First-principles data

ScCrTeO<sub>6</sub> [P-31c, No. 163] | r²SCAN+U | r2SCAN+U full-QHA orientation-averaged linear expansion coefficient α<sub>L</sub>(300 K) 5.6 ×10⁻⁶ K⁻¹ | proportion of the positive part of the thermal expansion coefficient α at 300 K cancelled by phonons with Grüneisen parameter γ < 0, from r2SCAN with a Hubbard U correction 1 % | CLTE along the lowest-expansion direction (300 K, r2SCAN+U) 4.4 ×10⁻⁶ K⁻¹ | r2SCAN+U maximum principal thermal expansivity at 300 K 7.5 ×10⁻⁶ K⁻¹